compound; symmetry; theory; result
Ag3 Cu1 Sn2 Y4; Cm; SevenNet-0 (machine-learned potential); ΔHf -0.50 eV atom⁻¹
C2 Ge1 Pb2 Sn1; I4̄m2; DFT-HSE06; lowest zone-centre optic mode frequency (negative when imaginary) 43.43 cm⁻¹